MoCoPt2 (Pmm2), spins up-up-down-down
functional: HSE06
computed band gap: 0.00 eV